KMnCl3 (potassium manganese trichloride) (Pnma, orthorhombic) by r2SCAN+U => ρ_calc 2.67 g/cm^3, decomposition energy (negative if stable) 5 meV/atom [measured: KMnCl3 (tetragonal perovskite): density 2.67 g/cm³ (flotation in toluene)]